C7H5CuN6S in P21/c by r²SCAN+rVV10 shifted to the HSE06 gap → theoretical absorption threshold measured from the band-gap energy 0.06 eV, direct absorption onset at α = 10 μm⁻¹ 2.68 eV, direct absorption coefficient at 589 nm 5.9 per μm, ideal PCE at 0.5 μm absorber thickness (direct transitions only) 26.0 %
C₃Fe₂O₉ in R3, rhombohedral by r²SCAN+U → Fe 3d orbital occupancy per atom 5.7, iron 3d band centre (filled states only, valence band top at zero) -5.88 eV, C 2p orbital occupancy per atom 1.4, carbon 2p band centre (filled states only, valence band top at zero) -6.07 eV, O 2p orbital occupancy per atom 4.8, oxygen 2p band centre (filled states only, valence band top at zero) -3.40 eV
LaNbOP in P4/nmm, tetragonal by r2SCAN meta-GGA → ε′(633 nm) 9.8, Im(ε) at 633 nm 5.7
Sr2Ca5Al2 in Cmce by r2SCAN meta-GGA → mean Bader atomic volume of strontium 53.2 Å3, mean Bader atomic volume of calcium 27.0 Å3, mean Bader atomic volume of aluminum 61.6 Å3
Sr3Mg7Ga4 in C2/m by r2SCAN meta-GGA → volume per atom 25.1 Å^3/atom
CeNi₅Si₂ in Immm, orthorhombic by r2SCAN meta-GGA → PDOS(EF) of cerium 5d orbitals per eV per atom of Ce 0.41, PDOS(EF) of cerium 4f orbitals per eV per atom of Ce 1.67, PDOS(EF) of nickel 3d orbitals per eV per atom of Ni 0.56, PDOS(EF) of silicon 3p orbitals per eV per atom of Si 0.33
AuGe₄Pt₃Sr₂ in P4̄m2, tetragonal by r2SCAN meta-GGA → Pt 5d orbital occupancy per atom 9.1, centroid of the occupied Pt 5d PDOS (EF = 0) -3.70 eV, Au 5d orbital occupancy per atom 9.6, centroid of the occupied Au 5d PDOS (EF = 0) -5.25 eV, Ge 4s orbital occupancy per atom 1.6, centroid of the occupied Ge 4s PDOS (EF = 0) -8.92 eV
EuRhGe3 in I4mm by r2SCAN meta-GGA (remark: metallic, and in good metals electrons carry most of the heat) → Pugh's ductility index (B/G) 2.23, longitudinal sound velocity 4.37 km s⁻¹, speed of sound (transverse waves) 2.32 km s⁻¹, vm 2.59 km s⁻¹, TD 286 K, minimum phonon thermal conductivity 0.69 W/mK
Al₂Au₄CaSc in R3̄m, rhombohedral by r2SCAN meta-GGA → ε″ (interband, 0.5 eV) 57, ε″ (interband, 0.75 eV) 50, ε″ (interband, 1 eV) 35, ε″ (interband, 1.25 eV) 24, ε″ (interband, 1.5 eV) 18, ε″ (interband, 2 eV) 11
AcOsRuSi₂ in I4̄m2, tetragonal by r2SCAN meta-GGA → mean Bader charge on actinium atoms 1.75 e, mean Bader charge on ruthenium atoms -0.94 e, mean Bader charge on osmium atoms -1.60 e, mean Bader charge on silicon atoms 0.39 e
CdNaSe in P1̄, triclinic by r²SCAN+rVV10 shifted to the HSE06 gap → real part of the refractive index at 589 nm with the electric field 45° off the a axis 2.79, 589 nm refractive index for polarization 34° off the c-axis 2.89, principal refractive index at 589 nm (29° from b) 3.36
Al₃Ca₂Mg in R3̄m, rhombohedral by r2SCAN meta-GGA → formation energy -0.28 eV per atom
Cl₃F₅Pu₃ in P6̄2m, hexagonal by r²SCAN+U → ρλ product along the least favorable axis 996 ×10⁻¹⁶ Ω m², degree of transport spin polarisation 100 %
AuSe₂Sn in R3̄m, rhombohedral by r2SCAN meta-GGA → C11 114 GPa, C12 58.0 GPa, C13 62.2 GPa, C33 102 GPa, C44 21.6 GPa, C14 2.3 GPa
La2Pd3Sn2 in C2/m by r2SCAN meta-GGA → theoretical Eg^SOC 0.00 eV
BaMo₄O₁₂Sr₃ in P4/nmm, tetragonal by r²SCAN+U shifted to the HSE06 gap → static index of refraction (electronic only) 2.80, high-frequency dielectric constant 7.86, optical constant n at 589 nm 2.65, Δn (long-wavelength limit) 0.743, double refraction for 589 nm light 0.637, direct absorption onset at α = 1 μm⁻¹ 1.12 eV
silver bismuth selenide in P3̄m1, trigonal by r²SCAN+rVV10 shifted to the HSE06 gap → ordinary refractive index at 589 nm 5.69, n (E ∥ c, λ = 589 nm) 5.14
β-dicalcium silicate in P2₁/c, monoclinic by r2SCAN meta-GGA → Pugh's ductility index (B/G) 1.93, longitudinal sound velocity 7.44 km s⁻¹, speed of sound (transverse waves) 4.12 km s⁻¹, vm 4.59 km s⁻¹, TD 593 K, minimum phonon thermal conductivity 1.6 W/mK
STeV in C2/m, monoclinic by r²SCAN+rVV10 → maximum sphere-projected spin moment 1.33 μ_B
elpasolite F₆HoNaRb₂ by HSE06 hybrid DFT (remark: 4f levels left out) → theoretical band-gap energy 8.85 eV
Ba₃Ge₂Si₂ in C2/m, monoclinic by r2SCAN meta-GGA → zz component of the Ge electric-field-gradient tensor in its principal axis system -5.90 ×10²¹ V/m², asymmetry parameter of the electric field gradient at Ge 0.67, magnitude of e²qQ/h at the Ge site 27.9 MHz, highest nuclear quadrupole resonance frequency of germanium 4.48 MHz, zz component of the Si electric-field-gradient tensor in its principal axis system 3.78 ×10²¹ V/m², asymmetry parameter of the electric field gradient at Si 0.20
AlMg₂Rh₄Sn in P4/mmm, tetragonal by r2SCAN meta-GGA → N(EF) 0.19 per eV per atom
Cr₂Rb₂S₆U in C2/m, monoclinic by r²SCAN+rVV10 → bulk modulus B0 45 GPa
RbHgIF2 in P21/m by r²SCAN+rVV10 shifted to the HSE06 gap → direct absorption onset at α = 1 μm⁻¹ 3.40 eV, theoretical absorption threshold measured from the band-gap energy 0.06 eV, direct absorption onset at α = 10 μm⁻¹ 4.23 eV, direct absorption coefficient at 589 nm 0.00 per μm, ideal PCE at 0.5 μm absorber thickness (direct transitions only) 1.6 %